ZnLi6O4 (P4_2/nmc, no. 137), +1.5% biaxial strain in the (001) plane, other dimensions held / rigid-ion Morse (force field) / energy relative to the unstrained cell 3.258 meV/atom / mean in-plane stress, positive in tension 3.724 GPa